Crystal  System  Functional  Remark  Result
gas-phase reaction TiCl3(hmds) → TiCl3 + hmds  hmds: bis(trimethylsilyl)amido  a collision-limit estimate on CCSD(T)//PBE0-D3(BJ)  not checked against measurements  log10 of an upper bound on the high-pressure rate constant in s⁻¹ (200 °C) -21.6; log10 of an upper bound on the high-pressure rate constant in s⁻¹ (300 °C) -14.2; log10 of an upper bound on the high-pressure rate constant in s⁻¹ (400 °C) -9.0
gas-phase reaction Hf(NMe2)(OH)3 → Hf(NMe2)(OH)2 + OH  -  a collision-limit estimate on r²SCAN-D4//PBE0-D3(BJ)  not checked against measurements  log10 of an upper bound on the high-pressure rate constant in s⁻¹ (200 °C) -40.7; log10 of an upper bound on the high-pressure rate constant in s⁻¹ (300 °C) -30.7; log10 of an upper bound on the high-pressure rate constant in s⁻¹ (400 °C) -23.7
gas-phase reaction GaFCl2 → GaCl2 + F  -  a collision-limit estimate on r²SCAN-D4//PBE0-D3(BJ)  not checked against measurements  log10 of an upper bound on the high-pressure rate constant in s⁻¹ (200 °C) -37.7; log10 of an upper bound on the high-pressure rate constant in s⁻¹ (300 °C) -28.2; log10 of an upper bound on the high-pressure rate constant in s⁻¹ (400 °C) -21.5
gas-phase reaction ZrCpCl3 → ZrCl3 + Cp  -  a collision-limit estimate on ωB97M-V//PBE0-D3(BJ)  not checked against measurements  log10 of an upper bound on the high-pressure rate constant in s⁻¹ (200 °C) -24.8; log10 of an upper bound on the high-pressure rate constant in s⁻¹ (300 °C) -16.9; log10 of an upper bound on the high-pressure rate constant in s⁻¹ (400 °C) -11.4
the gas-phase reaction W(PF3)5 → W(PF3)4 + PF3  -  a collision-limit estimate on CCSD(T)//PBE0-D3(BJ)  not checked against measurements  log10 of an upper bound on the high-pressure rate constant in s⁻¹ (200 °C) -2.4; log10 of an upper bound on the high-pressure rate constant in s⁻¹ (300 °C) 1.1; log10 of an upper bound on the high-pressure rate constant in s⁻¹ (400 °C) 3.6
gas-phase reaction Zn(nPr)Cl → ZnCl + nPr  -  a collision-limit estimate on ωB97M-V//PBE0-D3(BJ)  not checked against measurements  log10 of an upper bound on the high-pressure rate constant in s⁻¹ (200 °C) -13.8; log10 of an upper bound on the high-pressure rate constant in s⁻¹ (300 °C) -8.1; log10 of an upper bound on the high-pressure rate constant in s⁻¹ (400 °C) -4.1
the gas-phase reaction BH2(vinyl) → BH2 + vinyl  -  a collision-limit estimate on ωB97M-V//PBE0-D3(BJ)  not checked against measurements  log10 of an upper bound on the high-pressure rate constant in s⁻¹ (200 °C) -36.2; log10 of an upper bound on the high-pressure rate constant in s⁻¹ (300 °C) -26.6; log10 of an upper bound on the high-pressure rate constant in s⁻¹ (400 °C) -19.9
gas-phase reaction ZrH(OMe)3 → Zr(OMe)3 + H  -  a collision-limit estimate on ωB97M-V//PBE0-D3(BJ)  not checked against measurements  log10 of an upper bound on the high-pressure rate constant in s⁻¹ (200 °C) -17.5; log10 of an upper bound on the high-pressure rate constant in s⁻¹ (300 °C) -11.4; log10 of an upper bound on the high-pressure rate constant in s⁻¹ (400 °C) -7.1
the gas-phase reaction [Cd(NH2)2]2 → 2 Cd(NH2)2  -  a collision-limit estimate on CCSD(T)//PBE0-D3(BJ)  not checked against measurements  log10 of an upper bound on the high-pressure rate constant in s⁻¹ (200 °C) 5.1; log10 of an upper bound on the high-pressure rate constant in s⁻¹ (300 °C) 7.5; log10 of an upper bound on the high-pressure rate constant in s⁻¹ (400 °C) 9.2
gas-phase reaction [Ge(NEtMe)2]2 → 2 Ge(NEtMe)2  -  a collision-limit estimate on PBE0-D3(BJ)  not checked against measurements  log10 of an upper bound on the high-pressure rate constant in s⁻¹ (200 °C) 12.2
gas-phase reaction [ZnMeBr]2 → 2 ZnMeBr  -  a collision-limit estimate on PBE0-D3(BJ)  not checked against measurements  log10 of an upper bound on the high-pressure rate constant in s⁻¹ (200 °C) 8.7; log10 of an upper bound on the high-pressure rate constant in s⁻¹ (300 °C) 10.0; log10 of an upper bound on the high-pressure rate constant in s⁻¹ (400 °C) 10.9
gas-phase reaction AlH3(AsH3) → AlH3 + AsH3  -  a collision-limit estimate on PBE0-D3(BJ)  not checked against measurements  log10 of an upper bound on the high-pressure rate constant in s⁻¹ (200 °C) 10.2; log10 of an upper bound on the high-pressure rate constant in s⁻¹ (300 °C) 11.2; log10 of an upper bound on the high-pressure rate constant in s⁻¹ (400 °C) 11.9
gas-phase reaction Y(SiMe3)3 → Y(SiMe3)2 + SiMe3  -  a collision-limit estimate on PBE0-D3(BJ)  not checked against measurements  log10 of an upper bound on the high-pressure rate constant in s⁻¹ (200 °C) -3.7; log10 of an upper bound on the high-pressure rate constant in s⁻¹ (300 °C) 0.4; log10 of an upper bound on the high-pressure rate constant in s⁻¹ (400 °C) 3.3
gas-phase reaction W(CO)5(PF3) → W(CO)5 + PF3  -  a collision-limit estimate on ωB97M(2)//PBE0-D3(BJ)  not checked against measurements  log10 of an upper bound on the high-pressure rate constant in s⁻¹ (200 °C) -3.3; log10 of an upper bound on the high-pressure rate constant in s⁻¹ (300 °C) 0.4; log10 of an upper bound on the high-pressure rate constant in s⁻¹ (400 °C) 3.0
gas-phase reaction Ga(allyl) → Ga + allyl  -  a collision-limit estimate on r²SCAN-D4//PBE0-D3(BJ)  not checked against measurements  log10 of an upper bound on the high-pressure rate constant in s⁻¹ (200 °C) -7.5; log10 of an upper bound on the high-pressure rate constant in s⁻¹ (300 °C) -3.4; log10 of an upper bound on the high-pressure rate constant in s⁻¹ (400 °C) -0.5
gas-phase reaction [SrF2]2 → 2 SrF2  -  a collision-limit estimate on ωB97M(2)//PBE0-D3(BJ)  not checked against measurements  log10 of an upper bound on the high-pressure rate constant in s⁻¹ (200 °C) -12.3; log10 of an upper bound on the high-pressure rate constant in s⁻¹ (300 °C) -6.9; log10 of an upper bound on the high-pressure rate constant in s⁻¹ (400 °C) -3.2
gas-phase reaction Ti(hmds)(OMe)3 → Ti(OMe)3 + hmds  hmds: bis(trimethylsilyl)amido  a collision-limit estimate on ωB97M(2)//PBE0-D3(BJ)  not checked against measurements  log10 of an upper bound on the high-pressure rate constant in s⁻¹ (200 °C) -19.1; log10 of an upper bound on the high-pressure rate constant in s⁻¹ (300 °C) -11.7; log10 of an upper bound on the high-pressure rate constant in s⁻¹ (400 °C) -6.5
the gas-phase reaction SnMe3(iPr-amd) → SnMe3 + iPr-amd  iPr-amd: N,N'-diisopropylacetamidinato  a collision-limit estimate on CCSD(T)//PBE0-D3(BJ)  not checked against measurements  log10 of an upper bound on the high-pressure rate constant in s⁻¹ (200 °C) -13.8; log10 of an upper bound on the high-pressure rate constant in s⁻¹ (300 °C) -7.8; log10 of an upper bound on the high-pressure rate constant in s⁻¹ (400 °C) -3.6
gas-phase reaction SeCl(NHtBu) → SeCl + NHtBu  -  a collision-limit estimate on r²SCAN-D4//PBE0-D3(BJ)  not checked against measurements  log10 of an upper bound on the high-pressure rate constant in s⁻¹ (200 °C) -7.7; log10 of an upper bound on the high-pressure rate constant in s⁻¹ (300 °C) -3.1; log10 of an upper bound on the high-pressure rate constant in s⁻¹ (400 °C) 0.2
gas-phase reaction AlH2 → AlH + H  -  a collision-limit estimate on PBE0-D3(BJ)  not checked against measurements  log10 of an upper bound on the high-pressure rate constant in s⁻¹ (200 °C) -7.9; log10 of an upper bound on the high-pressure rate constant in s⁻¹ (300 °C) -3.9; log10 of an upper bound on the high-pressure rate constant in s⁻¹ (400 °C) -1.0
the gas-phase reaction TiF2(OH)2 → TiF(OH)2 + F  -  a collision-limit estimate on ωB97M-V//PBE0-D3(BJ)  not checked against measurements  log10 of an upper bound on the high-pressure rate constant in s⁻¹ (200 °C) -43.2; log10 of an upper bound on the high-pressure rate constant in s⁻¹ (300 °C) -32.7; log10 of an upper bound on the high-pressure rate constant in s⁻¹ (400 °C) -25.4
the gas-phase reaction ZnCl2(SMe2) → ZnCl2 + Me2S  -  a collision-limit estimate on ωB97M(2)//PBE0-D3(BJ)  not checked against measurements  log10 of an upper bound on the high-pressure rate constant in s⁻¹ (200 °C) 8.6; log10 of an upper bound on the high-pressure rate constant in s⁻¹ (300 °C) 10.0; log10 of an upper bound on the high-pressure rate constant in s⁻¹ (400 °C) 10.9
gas-phase reaction Zr(SiH3)(NMe2)3 → Zr(SiH3)(NMe2)2 + NMe2  -  a collision-limit estimate on PBE0-D3(BJ)  not checked against measurements  log10 of an upper bound on the high-pressure rate constant in s⁻¹ (200 °C) -20.8; log10 of an upper bound on the high-pressure rate constant in s⁻¹ (300 °C) -13.5; log10 of an upper bound on the high-pressure rate constant in s⁻¹ (400 °C) -8.5
gas-phase reaction Ga(SiCl3)Cl2 → GaCl2 + SiCl3  -  a collision-limit estimate on ωB97M(2)//PBE0-D3(BJ)  not checked against measurements  log10 of an upper bound on the high-pressure rate constant in s⁻¹ (200 °C) -12.4; log10 of an upper bound on the high-pressure rate constant in s⁻¹ (300 °C) -6.9; log10 of an upper bound on the high-pressure rate constant in s⁻¹ (400 °C) -3.1